Simulation summary

MgGeN2 (R-3m) / PET-OMat-S (machine-learned potential) / c44 116.2 GPa / polycrystalline Poisson's ratio ν (Hill average) 0.203 / isotropic aggregate VP 8.383 km s⁻¹ / speed of sound (shear waves, polycrystal) 5.116 km s⁻¹ / elastic Debye temperature θD 788.6 K
CuAl (P63/mmc, #194), on the lattice of AgAl / r2SCAN / c44 18.93 GPa / ħω_p (directional average) 7.009 eV / Drude plasma frequency for light polarized in the basal plane 7.220 eV / free-carrier plasma energy in the c direction 6.567 eV / ρ0λ averaged over transport directions 10.37 10⁻¹⁶ Ω m² / ρλ figure of merit for basal-plane transport 9.728 10⁻¹⁶ Ω m²